Calculated properties

r2SCAN gives Zn2ZrTiO6 in C2/m (+2% biaxial strain in the (001) plane) a cell volume per atom of 12.7 Å³ per atom. GFN1-xTB (tight binding) gives ordered InP0.6As0.4 in R3m, No. 160 (at 6 GPa) a cell volume per atom of 25.0 Å³ per atom. GFN1-xTB (tight binding) predicts that TaSi7C8 in P3m1 has a cell volume per atom of 11.6 Å³ per atom. PBE predicts that AsLaS3 in P21/m, No. 11 has a cell volume per atom of 23.1 Å³ per atom. PET-OMAD-S+D3(BJ) (machine-learned potential) predicts that CdPTe3 in C2/m, No. 12 has a cell volume per atom of 27.4 Å³ per atom. PBEsol predicts that CN7Nb8 in C2/m, No. 12 (under uniaxial strain of +0.5% in the [100] direction) has a cell volume per atom of 10.5 Å³ per atom. PET-OMat-S+D3(BJ) (machine-learned potential) predicts that AlN4Sc2Y in P4/mmm, No. 123 has a cell volume per atom of 11.5 Å³ per atom. BLYP predicts that C2Na2Pd in P-3m1, No. 164 (at 5 GPa) has a cell volume per atom of 16.9 Å³ per atom.